Simulation summary

| compound | symmetry | system | functional | result |
|---|---|---|---|---|
| AgCu2SbTe4 | I-42m | (001) surface, ending in 2 Te over 2 Cu and, on the other side, ending in AgSb over 2 Te | r2SCAN+rVV10 | mean surface energy γ 0.52 J m⁻²; average isotropic surface stress (positive = tensile) 0.9 N/m |
| trigonal BaInGaF6 | P3m1 | (11-22) face, F-terminated, with a half layer of F and GaF beneath and, on the other side, terminated by a half layer of F, with InF beneath | r2SCAN meta-GGA | mean surface energy γ 0.32 J m⁻²; onset of empty surface states below the bulk CB edge 0.59 eV; average isotropic surface stress (positive = tensile) 0.9 N/m |
| Y10IrAl3 | P63/mmc | (10-11) surface, ending in Y over Y and 2 Al and, on the other side, ending in Y over 2 Al | r2SCAN meta-GGA | mean surface energy γ 1.21 J m⁻²; average isotropic surface stress (positive = tensile) 1.3 N/m |
| L21 Ni2NbAl | - | (100) face, terminated by 2 Ni, with NbAl beneath and, on the other side, NbAl-terminated, with 2 Ni beneath | r2SCAN meta-GGA | mean surface energy γ 2.60 J m⁻²; average isotropic surface stress (positive = tensile) 3.0 N/m |
| tetragonal Ba2LaB18 | P4/mmm | (001) face, terminated by a half layer of Ba, with B, 4 B, B and Ba beneath and, on the other side, terminated by a half layer of Ba, with B, 4 B, B and La beneath | r2SCAN meta-GGA | mean surface energy γ 2.47 J m⁻²; average isotropic surface stress (positive = tensile) 1.1 N/m |
| orthorhombic ordered Hf1.5Ti0.5Sb | Immm | (101) face, terminated by a half layer of Hf, with Ti beneath and, on the other side, terminated by a half layer of Hf, with Sb beneath | r2SCAN meta-GGA | mean surface energy γ 1.65 J m⁻²; average isotropic surface stress (positive = tensile) 0.5 N/m |
| rhombohedral Mg3In2Se6 | R3 | (11-20) face, In2Se3-terminated, with Mg2Se2 beneath and, on the other side, MgSe-terminated, with Mg2Se2 beneath | r2SCAN+rVV10 | mean surface energy γ 0.54 J m⁻²; occupied surface-state energy relative to the VBM 0.34 eV; average isotropic surface stress (positive = tensile) 0.2 N/m |
| tetragonal Ta5Si3 | - | (112) face, Si-terminated, with 2 Ta beneath and, on the other side, Ta-terminated, with 4 Si beneath | r2SCAN meta-GGA | mean surface energy γ 2.42 J m⁻²; average isotropic surface stress (positive = tensile) 2.8 N/m |
| tetragonal Sc6MgIn | P4/mmm | (100) face, terminated by 4 Sc, with Sc2MgIn beneath and, on the other side, Sc2MgIn-terminated, with 4 Sc beneath | r2SCAN meta-GGA | mean surface energy γ 1.15 J m⁻²; average isotropic surface stress (positive = tensile) 1.0 N/m |
| orthorhombic Hf2ZrPtAu2Al3 | Amm2 | (011) face, Hf-terminated, with Au beneath and, on the other side, Zr-terminated, with Au beneath | r2SCAN meta-GGA | mean surface energy γ 2.08 J m⁻²; average isotropic surface stress (positive = tensile) 1.4 N/m |
| hexagonal ScMnSi | P-62m | (10-10) face, Sc-terminated, with Si and Mn beneath | r2SCAN meta-GGA | mean surface energy γ 1.83 J m⁻²; average isotropic surface stress (positive = tensile) 0.6 N/m |
| cubic Sc3Zn3O | Fd-3m | (110) face, terminated by a half layer of Zn, with 2 Sc beneath and, on the other side, terminated by a half layer of Zn, with Sc2Zn3O beneath | r2SCAN meta-GGA | mean surface energy γ 1.62 J m⁻²; average isotropic surface stress (positive = tensile) 1.4 N/m |
| C14 Laves phase DyOs2 | - | (10-11) face, Os-terminated, with DyOs beneath and, on the other side, DyOs-terminated, with Dy beneath | r2SCAN meta-GGA | mean surface energy γ 2.34 J m⁻²; average isotropic surface stress (positive = tensile) 3.1 N/m |
| hexagonal MgGa2 | P63/mmc | (10-10) face, Mg-terminated, with Ga beneath and, on the other side, Ga-terminated, with Ga beneath | r2SCAN meta-GGA | mean surface energy γ 0.92 J m⁻²; average isotropic surface stress (positive = tensile) 0.7 N/m |
| tetragonal Sc5Si2Te | I4/mcm | (110) face, Sc2Te2-terminated, with 2 Sc beneath and, on the other side, terminated by 2 Sc, with Si beneath | r2SCAN meta-GGA | mean surface energy γ 1.32 J m⁻²; average isotropic surface stress (positive = tensile) 1.5 N/m |
| orthorhombic W3MnB4 | Pmm2 | (100) face, W2B2-terminated, with WMnB2 beneath and, on the other side, WMnB2-terminated, with W2B2 beneath | r2SCAN meta-GGA | mean surface energy γ 3.51 J m⁻²; average isotropic surface stress (positive = tensile) 2.8 N/m |